crystal & system & method & remark & s-projected atomic spin population (PAW sphere) [electrons] & p contribution to the atom's net spin in its projector augmented-wave (PAW) sphere [electrons] \\
\hline
amorphous-phase InGaZnO4 & O atom (neighbours Ga at 1.86 Å (which has 5 O), In at 2.14 Å (5 O), In at 2.17 Å (4 O); 3.58 Å from the defect) at an O vacancy holding one H (charge 0; as H on metal; the missing O was bonded to 1 In, 1 Ga and 1 Zn; nearest metals Ga at 1.8 Å, In at 2.0 Å, Zn at 2.5 Å, Zn at 2.8 Å and Ga at 3.6 Å) & r2SCAN & a learned potential made the glass; it may ionize in a larger cell; this form is never the stable one in HSE06 & 0.008 & 0.056 \\